Calculated properties

transition state of the gas-phase ligand exchange Ru(Me-amd)2(CO)2 + Al(CH3)3 → Ru(Me-amd)(CH3)(CO)2 + Al(Me-amd)(CH3)2, singlet path, step 2 of 2; Me-amd: N,N'-dimethylacetamidinate by ωB97X-D3(BJ) -> r(Al–N) for the bond made in the reaction 1.91 Å, bond order (Mayer) of the Al–N bond formed on going from reactants to products 0.92
lanthanum-substituted tetragonal ZrO2 (P42/nmc) with a cation doping level of 6.25%, a compensating vacancy concentration of 1.56% of O sites and sequential dopant filling of adjacent cation layers parallel to (010) of the ferroelectric phase, Zr30La2O63 supercell, zero stress by r²SCAN+rVV10 -> effective coordination number of La 7.5, mean bond distance of La to its bonded neighbours 2.420 Å, effective coordination number of Zr 6.7, mean bond distance of Zr to its bonded neighbours 2.154 Å, effective coordination number of O 3.4, mean bond distance of O to its bonded neighbours 2.163 Å
Hf0.5Zr0.5O2:Al (Pca2₁, 6.25% cation-site substitution, 1.56% of O sites vacant for charge balance), (001) film, ε_xx = ε_yy = +2%, single SQS cell (Hf15Zr15Al2O63) by PBEsol (remark: not checked against measurements) -> orientationally averaged static dielectric constant, clamped cell 28.5, static dielectric constant normal to the film at fixed strain 30.7, mean electronic dielectric constant 5.19, static relative permittivity ε_r along the long axis a at constant strain 22.3, ε_b at fixed strain (static) 32.5, static dielectric constant parallel to the polarization axis c at constant strain 30.7
an O vacancy in amorphous In-Ga-Zn oxide (In:Ga:Zn = 10:1:1), 177-atom sample no. 2, Fermi level at the conduction band minimum, against ½O2 by r2SCAN (remark: a learned potential made the glass; not checked against measurements) -> defect formation energy at the lowest-energy site, q = +2 1.18 eV, defect formation energy at the lowest-energy site, q = 0 2.63 eV